DFT results

Compound	System	Method	tr(ε^S)/3 (static, relative)	Lowest principal static dielectric constant at constant strain	Middle eigenvalue of the static dielectric tensor at fixed strain	Highest principal component of the static clamped-strain permittivity
monoclinic P21/c Hf0.25Zr0.75O2 doped with 3.12% Ti on the cation sites	σ = 0, single SQS configuration, Zr24Hf7TiO64	HSE06	19.5	16.1	20.0	22.4